Computed values

At the EAM (force field) level, the (0 0 1) surface of monoclinic CuAl5 (P2/m) (6.7 Å thick film) shows a surface energy of 0.93 J/m2.
At the WC level, the (10-10) surface of W2Ta (P-3m1) (15.8 Å film) (remark: doubtful: it includes the strain energy of another functional's geometry) shows a surface energy of 3.75 J/m2.
According to r²SCAN+D3(BJ), the (0 1 0) surface of orthorhombic LiTi2O4 (Imm2) (6.0 Å thick film) (remark: doubtful: it includes the strain energy of another functional's geometry) has a surface energy of 1.18 J/m2.
At the PBEsol level, the (11-20) surface of rhombohedral ordered Mg0.4Cd0.4Hg0.2S (R3m) (4.1 Å thick film) shows a surface energy of 0.39 J/m2.
At the PBEsol level, the (1 1 0) surface of tetragonal TaVRu2 (P4/mmm) (8.3 Å thick film) shows a surface energy of 2.92 J/m2.
According to PET-MAD-S 1.6 (machine-learned potential), the (11-20) surface of rhombohedral CaHgF2I2 (R-3m) (3.9 Å thick film) has a surface energy of 0.10 J/m2.
According to PBE, the (0 1 0) surface of orthorhombic NbV (Cmmm) (4.6 Å thick film) has a surface energy of 2.07 J/m2.
According to PBEsol, the (1 1 0) surface of tetragonal CoNiCdGe (P4mm) (6.0 Å thick film) has a surface energy of 1.31 J/m2.
At the MACE-MPA-0 (machine-learned potential) level, the (1 0 1) surface of tetragonal Ta2Si (ditantalum silicide) (I4/mcm) (7.7 Å thick film) shows a surface energy of 2.53 J/m2.
According to PBE+D3, the (1 0 0) surface of orthorhombic ordered GaAs0.8Sb0.2 (Imm2) (8.2 Å thick film) (remark: doubtful: it includes the strain energy of another functional's geometry) has a surface energy of 0.72 J/m2.
According to LDA, the (0001) surface of Ni2In3 (P-3m1) (15.8 Å film) (remark: doubtful: it includes the strain energy of another functional's geometry) has a surface energy of 1.34 J/m2.
At the PBEsol level, the (0 1 0) surface of orthorhombic molybdenum hemicarbide (9.0 Å thick film) shows a surface energy of 3.38 J/m2.